Computed values

ordered In0.25Al0.75P0.5As0.5 [Cm, monoclinic], (010) facet, film thickness 4.0 Å
functional: PBEsol
calculated band gap: 1.91 eV

YSc2N3 (yttrium scandium nitride) [P-3m1, trigonal], neutral nitrogen vacancy defect (next to 6 Sc), 24-atom supercell, elemental reference states
functional: r2SCAN
formation energy: 4.05 eV

AsClSe [P3m1, trigonal], 2D slab, N = 3 layers
functional: HSE06+D3(BJ)
calculated band gap: 0.00 eV

Hf2Se (hafnium selenide) [P63/mmc, hexagonal]
functional: HSE06
density of states within about 0.2 eV of the Fermi level: 0.301 states/eV per atom

CdPb3SeTe3 [Cm, monoclinic], (010) facet, film thickness 6.6 Å
functional: PBEsol
electron affinity: 4.27 eV

Pb2ZrNbO6 (lead zirconium niobium oxide) [R3m, rhombohedral], gallium incorporated on the lead sublattice (site 1 of 2), 1 in every 8 substituted
functional: HSE06
substitution energy: -1.15 eV

tetragonal Si2Y, tantalum incorporated on the yttrium sublattice, 1 in every 10 substituted
functional: rMS-RPBEl
remark: doubtful: it includes the strain energy of another functional's geometry
substitution energy: 2.88 eV

Y2O3 (yttrium oxide) [R-3c, rhombohedral]
functional: r2SCAN
shear modulus (Hill average): 66.82 GPa
Young's modulus (Hill average): 174.2 GPa
elastic constant C11: 271.5 GPa
elastic constant C12: 135.0 GPa
elastic constant C13: 94.86 GPa
elastic constant C33: 182.8 GPa
experiment: Y2O3 (Ia-3): shear modulus = 67 GPa; Y2O3 (bixbyite, Ia-3): Young's modulus = 175 GPa

Ba-Au compound BaAu2 [I41/amd, tetragonal]
functional: r2SCAN
formation energy: -0.80 eV per atom

In8PoS7Se4 [Cm, monoclinic], small pair separation
functional: MS1
remark: doubtful: it includes the strain energy of another functional's geometry
interaction energy of the pair (negative for attraction): 0.297 eV

In-Sn compound InSn3 [P63/mmc, hexagonal]
functional: PBEsol
lattice constant a: 6.660 Å
lattice constant c: 5.433 Å
density: 7.495 g/cm³
mean distance to the nearest neighbour: 3.322 Å
shortest distance between two atoms: 3.319 Å

ordered In0.5Al0.5As0.25Sb0.75 [P1, triclinic], (010) facet, film thickness 6.6 Å
functional: HSE06
ionization potential: 5.17 eV